crystal & space group & method & net moment [μB per atom] \\
\hline
VNbO4 & P-42_1m, No. 113 & PBE & 0.33 \\